Calculated properties

Compound & Space group & Method & Result \\
\hline
RbCrF4 & P4/mmm & HSE06 & HSE06 band gap reduction on ferromagnetic spin alignment 0.97 eV; HSE06 electronic gap with all magnetic moments aligned parallel 4.02 eV \\
MgNi$_2$(BO$_3$)$_2$ & P2/m & HSE06 & HSE06 band gap reduction on ferromagnetic spin alignment 0.58 eV; HSE06 electronic gap with all magnetic moments aligned parallel 4.42 eV \\
Cs3FeF6 & Fm-3m & HSE06 & HSE06 band gap reduction on ferromagnetic spin alignment 0.20 eV; HSE06 electronic gap with all magnetic moments aligned parallel 5.13 eV \\
MgNiO$_2$ & P2/m & HSE06 & HSE06 band gap reduction on ferromagnetic spin alignment 0.74 eV; HSE06 electronic gap with all magnetic moments aligned parallel 4.31 eV \\
Cr4Sb3AsO16 & Pmm2 & HSE06 & HSE06 band gap reduction on ferromagnetic spin alignment 0.25 eV; HSE06 electronic gap with all magnetic moments aligned parallel 2.32 eV \\
chromium(II,III) fluoride & C2/c & HSE06 & HSE06 band gap reduction on ferromagnetic spin alignment 0.04 eV; HSE06 electronic gap with all magnetic moments aligned parallel 2.58 eV \\
KLi2CrF6 & P4mm & HSE06 & HSE06 band gap reduction on ferromagnetic spin alignment 0.92 eV; HSE06 electronic gap with all magnetic moments aligned parallel 4.05 eV \\
Ba$_2$MnTeO$_6$ & Fm$\bar{3}$m & HSE06 & HSE06 band gap reduction on ferromagnetic spin alignment 0.27 eV; HSE06 electronic gap with all magnetic moments aligned parallel 2.01 eV \\
KFe(SeO$_4$)$_2$ & C2/m & HSE06 & HSE06 band gap reduction on ferromagnetic spin alignment 0.36 eV; HSE06 electronic gap with all magnetic moments aligned parallel 3.49 eV \\
scheelite-type yttrium chromate(V) & - & HSE06 & HSE06 band gap reduction on ferromagnetic spin alignment 0.28 eV; HSE06 electronic gap with all magnetic moments aligned parallel 1.91 eV \\
MnICl & P$\bar{3}$m1 & HSE06 & HSE06 band gap reduction on ferromagnetic spin alignment 0.01 eV; HSE06 electronic gap with all magnetic moments aligned parallel 2.84 eV \\
Rb$_2$MgCrF$_6$ & Cmc2$_1$ & HSE06 & HSE06 band gap reduction on ferromagnetic spin alignment 0.06 eV; HSE06 electronic gap with all magnetic moments aligned parallel 3.90 eV \\
defect chalcopyrite manganese thiogallate & - & HSE06 & HSE06 band gap reduction on ferromagnetic spin alignment 0.35 eV; HSE06 electronic gap with all magnetic moments aligned parallel 3.17 eV \\
CsFeF$_3$ & C2/c & HSE06 & HSE06 band gap reduction on ferromagnetic spin alignment 0.02 eV; HSE06 electronic gap with all magnetic moments aligned parallel 3.45 eV \\
Cr(SO$_4$)F & C2/c & HSE06 & HSE06 band gap reduction on ferromagnetic spin alignment 0.66 eV; HSE06 electronic gap with all magnetic moments aligned parallel 4.05 eV \\
CsLi$_2$FeF$_6$ & I4mm & HSE06 & HSE06 band gap reduction on ferromagnetic spin alignment 1.09 eV; HSE06 electronic gap with all magnetic moments aligned parallel 4.03 eV \\
CsMnF$_5$ & Pnma & HSE06 & HSE06 band gap reduction on ferromagnetic spin alignment 0.50 eV; HSE06 electronic gap with all magnetic moments aligned parallel 4.43 eV \\
RbCr$_2$F$_6$ & P2/m & HSE06 & HSE06 band gap reduction on ferromagnetic spin alignment 0.62 eV; HSE06 electronic gap with all magnetic moments aligned parallel 0.93 eV \\
thortveitite-type manganese(II) pyrophosphate & - & HSE06 & HSE06 band gap reduction on ferromagnetic spin alignment 0.73 eV; HSE06 electronic gap with all magnetic moments aligned parallel 4.64 eV \\
NiTeF6 & R-3 & HSE06 & HSE06 band gap reduction on ferromagnetic spin alignment 0.58 eV; HSE06 electronic gap with all magnetic moments aligned parallel 4.24 eV \\
ahrensite (iron orthosilicate) & - & HSE06 & HSE06 band gap reduction on ferromagnetic spin alignment 0.62 eV; HSE06 electronic gap with all magnetic moments aligned parallel 2.59 eV \\
chromium(II) fluoride & C2/c & HSE06 & HSE06 band gap reduction on ferromagnetic spin alignment 0.63 eV; HSE06 electronic gap with all magnetic moments aligned parallel 3.75 eV \\
FeAlSb2O8 & P2/m & HSE06 & HSE06 band gap reduction on ferromagnetic spin alignment 0.90 eV \\
NiSO4 & Cmcm & HSE06 & HSE06 band gap reduction on ferromagnetic spin alignment 0.28 eV; HSE06 electronic gap with all magnetic moments aligned parallel 4.74 eV \\